First-principles data

Q: What does GGA-PBE give for a sheet of TaS2 (+1% biaxial strain in its plane)?
A: The ⟨dNN⟩ is 2.487 Å, the thickness between the outermost atoms is 3.034 Å, the minimum first-shell coordination distance d_min of Ta is 2.487 Å and the longest Ta–neighbour distance in the first coordination sphere is 2.487 Å.

Q: What does GGA-PBE give for HfTaFe4 (P63mc) (+1.5% biaxial strain in the (0001) plane, other dimensions held)?
A: The ⟨dNN⟩ is 2.578 Å, the minimum first-shell coordination distance d_min of Hf is 2.847 Å and the longest Hf–neighbour distance in the first coordination sphere is 3.011 Å.

Q: What does r²SCAN give for In3GaAs2Sb2 (Cm) (+2.4% biaxial strain in the (010) plane, other dimensions held)?
A: The ⟨dNN⟩ is 2.648 Å, the minimum first-shell coordination distance d_min of In is 2.679 Å and the longest In–neighbour distance in the first coordination sphere is 2.904 Å.

Task: estimate the GGA-PBEsol result for Mg3Mn4O7 (Immm) (-3.6% biaxial strain in the (100) plane, other dimensions held).
Answer: ⟨dNN⟩ 2.054 Å, minimum first-shell coordination distance d_min of Mg 2.053 Å and longest Mg–neighbour distance in the first coordination sphere 2.135 Å

Q: What does GGA-PBE give for Nb1 O5 W1 (#38) (lattice fixed to that of RuWO₅)?
A: The ⟨dNN⟩ is 1.910 Å and the average distance from the Nb site to its 6 nearest neighbors is 1.999 Å.

Q: What does GGA-PBEsol give for ordered Hf₀.₅Zr₀.₅O₂ (#4) (lattice fixed to that of HfTiO₄)?
A: The ⟨dNN⟩ is 2.012 Å and the average distance from the Zr site to its 7 nearest neighbors is 2.100 Å.

Q: What does GGA-PBEsol give for ordered CoGe₀.₂₅Si₀.₇₅ (#4) (+6.75% shear deformation between [100] and [010])?
A: The ⟨dNN⟩ is 2.290 Å, the minimum first-shell coordination distance d_min of Ge is 2.302 Å and the longest Ge–neighbour distance in the first coordination sphere is 2.848 Å.

Q: What does GGA-PBEsol give for B1 N2 Sc1 (#160) (lattice fixed to that of GaBN₂)?
A: The ⟨dNN⟩ is 1.630 Å and the average distance from the Sc site to its 4 nearest neighbors is 1.920 Å.

Q: What does r²SCAN give for Hf1 N2 V1 (#166) (lattice fixed to that of TiVN₂)?
A: The ⟨dNN⟩ is 2.066 Å and the average distance from the Hf site to its 6 nearest neighbors is 2.129 Å.

Task: estimate the GGA-PBEsol result for Al3 Co1 Cu1 (#156) (+2% (11-20) biaxial strain, out-of-plane dimension fixed).
Answer: ⟨dNN⟩ 2.442 Å, minimum first-shell coordination distance d_min of Al 2.390 Å and longest Al–neighbour distance in the first coordination sphere 3.144 Å

Task: estimate the GGA-PBEsol result for Ba1 Fe2 O6 Ti1 (#146) (lattice fixed to that of BaFe₂HfO₆).
Answer: ⟨dNN⟩ 2.012 Å and average distance from the Ti site to its 6 nearest neighbors 2.005 Å

Q: What does LDA give for C1 Hf1 N4 Zr4 (#166) (+3% (11-20) biaxial strain, out-of-plane dimension fixed)?
A: The ⟨dNN⟩ is 2.289 Å, the minimum first-shell coordination distance d_min of Zr is 2.290 Å and the longest Zr–neighbour distance in the first coordination sphere is 2.383 Å.

Task: estimate the GGA-PBE result for N5 Nb2 Ti2 Zr1 (#8) (lattice fixed to that of Hf₂ZrTi₂N₅).
Answer: ⟨dNN⟩ 2.155 Å and average distance from the Nb site to its 6 nearest neighbors 2.243 Å

Q: What does GGA-PBEsol give for a 2D slab of S1 Se1 Ti1?
A: The ⟨dNN⟩ is 2.459 Å, the thickness between the outermost atoms is 3.109 Å, the unit-cell edge length a is 3.361 Å and the average distance from the Ti site to its 6 nearest neighbors is 2.489 Å.

Task: estimate the GGA-PBEsol result for a 2D slab of Br2 Co1 Cr1 S2 (in-plane εxx = εyy = -1.6%).
Answer: ⟨dNN⟩ 2.307 Å, thickness between the outermost atoms 5.575 Å, minimum first-shell coordination distance d_min of Co 2.207 Å and longest Co–neighbour distance in the first coordination sphere 2.377 Å

Task: estimate the GGA-PBE result for Co3 Cu3 Fe2 (#99) (+3.6% (001) biaxial strain, out-of-plane dimension fixed).
Answer: ⟨dNN⟩ 2.515 Å, minimum first-shell coordination distance d_min of Cu 2.570 Å and longest Cu–neighbour distance in the first coordination sphere 2.709 Å

Q: What does GGA-PBEsol give for MoSi2 (P6222) (on the lattice of CrSi2)?
A: The ⟨dNN⟩ is 2.453 Å and the average distance from the Mo site to its 10 nearest neighbors is 2.501 Å.

Q: What does r²SCAN give for Ge1 Ir2 Pt2 Si3 (#6) (uniaxially strained by +3% along [100], zero transverse strain)?
A: The ⟨dNN⟩ is 2.421 Å, the minimum first-shell coordination distance d_min of Ir is 2.394 Å and the longest Ir–neighbour distance in the first coordination sphere is 3.090 Å.

Task: estimate the GGA-PBEsol result for NbAs (I41md) (+3% biaxial strain in the (100) plane, other dimensions held).
Answer: ⟨dNN⟩ 2.653 Å, minimum first-shell coordination distance d_min of Nb 2.648 Å and longest Nb–neighbour distance in the first coordination sphere 2.661 Å

Task: estimate the GGA-PBEsol result for Ga1 In2 P2 Sb1 (#156) (+3% shear deformation between [0001] and [11-20]).
Answer: ⟨dNN⟩ 2.496 Å, minimum first-shell coordination distance d_min of P 2.356 Å and longest P–neighbour distance in the first coordination sphere 2.574 Å

Q: What does GGA-PBEsol give for Mg2GeSiO6 (R3) (-3.6% biaxial strain in the (0001) plane, other dimensions held)?
A: The ⟨dNN⟩ is 1.814 Å, the minimum first-shell coordination distance d_min of Si is 1.740 Å and the longest Si–neighbour distance in the first coordination sphere is 1.815 Å.

Task: estimate the rev-vdW-DF2 result for As2 Cl2 Mn1 Mo1 (#8) (+2.4% (001) biaxial strain, out-of-plane dimension fixed).
Answer: ⟨dNN⟩ 2.460 Å, minimum first-shell coordination distance d_min of As 2.396 Å and longest As–neighbour distance in the first coordination sphere 2.617 Å

Q: What does GGA-PBE give for C1 N4 Ti4 V1 (#160) (+1.5% (0001) biaxial strain, out-of-plane dimension fixed)?
A: The ⟨dNN⟩ is 2.131 Å, the minimum first-shell coordination distance d_min of N is 2.110 Å and the longest N–neighbour distance in the first coordination sphere is 2.171 Å.

Q: What does PBE+D3(BJ) give for ordered SnS₀.₇₅Se₁.₂₅ (#8) (+2% (100) biaxial strain, out-of-plane dimension fixed)?
A: The ⟨dNN⟩ is 2.669 Å, the minimum first-shell coordination distance d_min of Sn is 2.611 Å and the longest Sn–neighbour distance in the first coordination sphere is 2.750 Å.